First-principles data

DFT-LDA gives a sheet of BN (space group P-6m2) (4 layers) (remark: doubtful) an E_vac − E_CBM of 1.94 eV. As measured, BN (cubic, F-43m) has an electron affinity of -0.3 eV.
GGA-PBEsol predicts that the (001) face of wolframite-type ScTaO4 (space group P2/c) (5.1 Å thin film) has an E_vac − E_CBM of 3.76 eV.